Calculated properties

HgGeSe in Pmmn by DFT-r2SCAN (remark: doubtful: it relaxed to a cell whose proportions differ from the given one's by over 8%) -> orientationally averaged effective hole mass (harmonic average) 0.308 m₀
CaPbTl2Se2Br2 in R3m, 2 + 2 superlattice by r²SCAN+rVV10 -> orientationally averaged effective hole mass (harmonic average) 0.684 m₀